Simulation summary

As3La6PSe2 (space group C2) by DFT-r2SCAN → enthalpy of formation -2.04 eV atom⁻¹
RaInO6I (space group P312) by MGGAC → theoretical smallest direct gap 3.311 eV
STeTi (space group P-6m2) by DFT-r2SCAN → average DOS within approximately ±0.2 eV of the Fermi level 0.627 states/eV per atom, spin polarization P close to the Fermi level 29.49 %, max. atomic spin moment m_s 0.143 μ_B
Al3NiRu2 (space group P4/mmm), cell parameters taken from Ru2RhAl3 by MS-PBEl → theoretical band gap 0.00 eV